DFT results

r²SCAN predicts that a Zn atom (bonded to 4 O and 1 H; to 5 O without the defect; 2.24 Å from the defect) at an O vacancy with one H 2.0 Å away (charge -1; as H on metal; the missing O was bonded to 3 In and 1 Ga; the metals nearest to the vacant site are Ga at 1.8 Å, In at 1.8 Å, In at 2.2 Å, In at 2.4 Å and Ga at 3.8 Å) in amorphous multicomponent oxide with In, Ga and Zn cations in a mole ratio of 3:2:1 (remark: such values missed their lab check; a learned potential made the glass; it may ionize in a larger cell; metals trap two of the electrons, and in HSE06 such forms are almost never as stable as charge +1) has a ⁶⁷Zn NMR quadrupolar coupling parameter C_Q of -24.7 MHz and a ηQ of 0.60.
LAK on r2SCAN geometries gives a Zn atom (bonded to 4 O; 3.98 Å from the defect) at an O vacancy with one H 2.9 Å away (charge -1; as H on metal; the missing O was bonded to 2 In, 1 Ga and 1 Zn; the metals nearest to the vacant site are Ga at 1.6 Å, In at 1.9 Å, Zn at 2.3 Å, In at 2.3 Å and Zn at 3.0 Å) in amorphous multicomponent oxide with In, Ga and Zn cations in a mole ratio of 2:1:1 (remark: such values missed their lab check; a learned potential made the glass; it may ionize in a larger cell; metals trap two of the electrons, and in HSE06 such forms are almost never as stable as charge +1; the sign means little, as η is near 1) a ⁶⁷Zn NMR quadrupolar coupling parameter C_Q of -12.7 MHz.
r²SCAN predicts that a Zn atom (bonded to 4 O; 2.57 Å from the defect) at interstitial H (charge -1; as a hydroxyl; nearest metals Zn at 2.5 Å, Zn at 2.6 Å, Ga at 2.7 Å, In at 2.7 Å and In at 2.8 Å) in amorphous multicomponent oxide with In, Ga and Zn cations in a mole ratio of 5:1:6 (remark: such values missed their lab check; a learned potential made the glass; it may ionize in a larger cell; metals trap two of the electrons, and in HSE06 such forms are almost never as stable as charge +1; includes a lasting rearrangement of the glass) has a ⁶⁷Zn NMR quadrupolar coupling parameter C_Q of -16.2 MHz and a ηQ of 0.60.
HSE06 on r2SCAN geometries predicts that a Zn atom (bonded to 4 O; 2.86 Å from the defect) at an O vacancy (charge +2; the missing O was bonded to 2 Ga and 1 Zn; nearest metals Zn at 2.1 Å, Ga at 2.4 Å, Zn at 2.9 Å, Ga at 2.9 Å and In at 3.1 Å) in amorphous InGaZnO4 (remark: such values missed their lab check; a learned potential made the glass) has a ⁶⁷Zn NMR quadrupolar coupling parameter C_Q of -15.6 MHz.
r²SCAN predicts that a Zn atom (bonded to 4 O; to 5 O without the defect; 2.68 Å from the defect) at an O vacancy holding one H (charge +1; as H on metal; the missing O was bonded to 3 In and 1 Zn; nearest metals In at 1.9 Å, In at 2.3 Å, In at 2.3 Å, Zn at 2.7 Å and In at 3.3 Å) in amorphous indium zinc oxide with an atomic In:Zn ratio of 2:1 (remark: such values missed their lab check; a learned potential made the glass) has a ⁶⁷Zn NMR quadrupolar coupling parameter C_Q of 30.1 MHz and a ηQ of 0.36.
LAK on r2SCAN geometries gives a Zn atom (bonded to 3 O and 1 H; to 4 O without the defect; 1.94 Å from the defect) at an O vacancy holding one H (charge +1; as H on metal; the missing O was bonded to 1 Ga and 3 Zn; nearest metals Ga at 1.8 Å, Zn at 2.0 Å, Zn at 2.3 Å, Zn at 3.1 Å and Ga at 3.4 Å) in amorphous Ga-Zn oxide (Ga:Zn = 1:2) (remark: such values missed their lab check; a learned potential made the glass; includes a lasting rearrangement of the glass) a ⁶⁷Zn NMR quadrupolar coupling parameter C_Q of 38.5 MHz.
r²SCAN predicts that a Zn atom (bonded to 4 O; 3.58 Å from the defect) at an O vacancy holding one H (charge +1; as H on metal; the missing O was bonded to 2 In and 2 Ga; nearest metals Ga at 1.9 Å, In at 2.3 Å, Ga at 2.5 Å, In at 2.8 Å and Ga at 3.6 Å) in amorphous multicomponent oxide with In, Ga and Zn cations in a mole ratio of 2:3:1 (remark: such values missed their lab check; a learned potential made the glass) has a ⁶⁷Zn NMR quadrupolar coupling parameter C_Q of 31.4 MHz and a ηQ of 0.58.
LAK on r2SCAN geometries gives a Zn atom (bonded to 4 O; 2.76 Å from the defect) at an O vacancy holding one H (charge +1; as H on metal; the missing O was bonded to 1 In and 2 Ga; nearest metals Ga at 1.8 Å, In at 2.3 Å, Zn at 2.8 Å, Zn at 2.8 Å and Zn at 3.1 Å) in amorphous multicomponent oxide with In, Ga and Zn cations in a mole ratio of 1:2:1 (remark: such values missed their lab check; a learned potential made the glass) a ⁶⁷Zn NMR quadrupolar coupling parameter C_Q of -16.3 MHz.
LAK on r2SCAN geometries gives a Zn atom (bonded to 5 O; to 4 O without the defect; 2.75 Å from the defect) at interstitial H (charge -1; as a hydroxyl; nearest metals Zn at 2.6 Å, Zn at 2.6 Å, Zn at 2.6 Å, Ga at 2.7 Å and Zn at 2.7 Å) in amorphous multicomponent oxide with In, Ga and Zn cations in a mole ratio of 1:3:6 (remark: such values missed their lab check; a learned potential made the glass; metals trap two of the electrons, and in HSE06 such forms are almost never as stable as charge +1; includes a lasting rearrangement of the glass) a ⁶⁷Zn NMR quadrupolar coupling parameter C_Q of 21.6 MHz.
LAK on r2SCAN geometries gives a Zn atom (neighbours O at 1.94, 1.95 and 2.02 Å; H at 1.77 Å; nearest metal Zn at 2.70 Å; 1.77 Å from the defect) at an O vacancy holding one H (charge +1; as H on metal; the missing O was bonded to 4 Zn; nearest metals Zn at 1.9 Å, Zn at 1.9 Å, Zn at 2.1 Å, Zn at 2.6 Å and Zn at 3.2 Å) in amorphous indium zinc oxide with an atomic In:Zn ratio of 1:5 (remark: such values missed their lab check; a learned potential made the glass) a ⁶⁷Zn NMR quadrupolar coupling parameter C_Q of 20.3 MHz and a ηQ of 0.05.
LAK on r2SCAN geometries gives a Zn atom (bonded to 4 O at 1.97 to 2.11 Å) in amorphous indium zinc oxide with an atomic In:Zn ratio of 1:2 (no defects, quench #5) (remark: such values missed their lab check; a learned potential made the glass) a ⁶⁷Zn NMR quadrupolar coupling parameter C_Q of 16.5 MHz.
LAK on r2SCAN geometries gives a Zn atom (bonded to 4 O; 3.25 Å from the defect) at interstitial H (charge +1; as a hydroxyl; nearest metals Ga at 2.4 Å, Ga at 2.4 Å, Ga at 2.7 Å, In at 3.1 Å and Ga at 3.1 Å) in amorphous multicomponent oxide with In, Ga and Zn cations in a mole ratio of 1:4:1 (remark: such values missed their lab check; a learned potential made the glass) a ⁶⁷Zn NMR quadrupolar coupling parameter C_Q of 21.1 MHz.